Calculations on SrLi2Te2 [P-3m1, trigonal] with PET-OMat-S (machine-learned potential) yield a modulus of rigidity (Hill average) of 18.96 GPa, a polycrystalline Young's modulus (Hill) of 46.57 GPa, a second-order elastic constant C11 of 51.99 GPa, a second-order elastic constant C12 of 15.73 GPa, a second-order elastic constant C13 of 15.83 GPa and a second-order elastic constant C33 of 58.22 GPa.
Calculations on Zn2CuLi [P63/mmc, hexagonal] with PET-MAD-S 1.6 (machine-learned potential) yield a modulus of rigidity (Hill average) of 18.97 GPa, a polycrystalline Young's modulus (Hill) of 51.67 GPa, a second-order elastic constant C11 of 105.9 GPa, a second-order elastic constant C12 of 80.08 GPa, a second-order elastic constant C13 of 30.66 GPa and a second-order elastic constant C33 of 85.57 GPa.